Computed values

According to HISS, a (010)-oriented surface of Y3Sc2AlN6 (No. 12) (4.9 Å film) has an ionization potential (IP) of 3.13 eV.
According to DFT (LDA), the (100) surface of NaAlI4 (I-4) (7.1 Å film) has an ionization potential (IP) of 6.70 eV.
At the DFT-HSE06 level, a (110)-oriented film of Cs2RbScF6 (about 13 Å thick (on the ordered crystal's own axes), with H for the outermost F) shows an ionization potential (IP) of 5.27 eV.
According to r²SCAN+D3(BJ), a nanosheet of Hf2SnSSe5 (No. 8) (2 layers) has an ionization potential (IP) of 6.20 eV.